Simulation summary

Cu2TlGaSe4 (I-4)
functional: PBEsol
aggregate shear-wave velocity VS: 1.917 km/s
Debye temperature derived from elastic moduli: 224.2 K

LaHS2 (P21/m), -2% uniaxial strain along [100]
functional: PET-MAD-S 1.6 (machine-learned potential)
lowest Γ-point phonon frequency excluding acoustic modes (imaginary reported as negative): 50.39 cm-1

Hg2MgSe2Te (Imm2, orthorhombic)
functional: TM
remark: doubtful: the gap is so narrow that the bands may be inverted
hole conductivity effective mass (directional harmonic mean): 0.092 m0

Pb4SSe2Te (P2/m, monoclinic)
functional: PET-OMat-S (machine-learned potential)
incompressibility: 45 GPa

MgTeO4 (I-4, tetragonal)
functional: PBEsol
remark: doubtful: two programs disagree under PBEsol
isotropic aggregate VP: 2.518 km/s
aggregate shear-wave velocity VS: 1.412 km/s
Debye temperature derived from elastic moduli: 167.8 K

Pb2Ge3C (Imm2, orthorhombic)
functional: HSE06
lowest Γ-point phonon frequency excluding acoustic modes (imaginary reported as negative): 19.74 cm-1

Sn2CdO5 (Cmcm, orthorhombic), using the ZnSn2O5 cell parameters
functional: DD-r2SCANH+SOC
calculated energy band gap: 3.80 eV

Zn2BeTe3 (P3m1, trigonal), pressure: 1.5 GPa
functional: LDA+U
volume per atom: 24.6 Å3/atom

PtTa (Cmcm, orthorhombic)
functional: r2SCAN+SOC
heat of formation: -0.60 eV atom⁻¹

GaMn3Hf2 (R-3m, rhombohedral), under biaxial strain of +1% in the (0001) plane, other dimensions fixed
functional: HSE06
lowest Γ-point phonon frequency excluding acoustic modes (imaginary reported as negative): 111.1 cm-1

SnCu2Au (I-4m2, tetragonal)
functional: PET-OMat-S (machine-learned potential)
remark: without LO-TO splitting
highest phonon wavenumber at q = 0 (without LO–TO splitting): 156 cm-1

ZnMgCa2Cs4As4 (I-42m, tetragonal)
functional: PBEsol
heat of formation: -0.71 eV atom⁻¹

AuNaICl (R3m, rhombohedral)
functional: DD-RSH-CAM
calculated energy band gap: 5.13 eV

Sn3ZnSe4 (Amm2), on the lattice of Cd3ZnSe4
functional: r2SCAN
remark: without LO-TO splitting
highest phonon wavenumber at q = 0 (without LO–TO splitting): 221 cm-1

ZnMgS2 (R-3m, rhombohedral)
functional: DD-PBE0
calculated energy band gap: 3.35 eV

Zr3BN (R32, rhombohedral)
functional: HSE06
calculated energy band gap: 0.00 eV